Calculated properties

sodium copper magnesium bromide Na2CuMgBr5 in Cmc21, orthorhombic / r²SCAN+rVV10 / hole mass (along a) 1.6 m_e / hole mass (along c) 4.4 m_e
V3SIBr6 in Cm, monoclinic / r²SCAN+U+rVV10 / magnetisation 0.24 T
CaNi6Ga4 in P-6m2 / r²SCAN / bulk modulus 138 GPa
La-Ru-Rh-In compound La6RuRhIn2 in R-3, rhombohedral / r²SCAN / energy of formation -0.51 eV per atom
uranium plutonium oxide U2Pu3O10 in C2/m, monoclinic / r²SCAN+U / nearest neighbours (Pu–O) 2.33 Å / nearest neighbours (U–O) 2.34 Å
LuSBr in Pmmn, orthorhombic / HSE06 / theoretical band gap 3.80 eV
Fr8I3Br4 in C2/m, monoclinic / r²SCAN+rVV10 / net spin moment (with spin-orbit coupling) 0.92 μB per formula unit
alpha-FeSO4 in Cmcm / r²SCAN+U / Curie Weiss temperature -31 K [expt.: Curie-Weiss temperature = -30.5 K (orthorhombic)]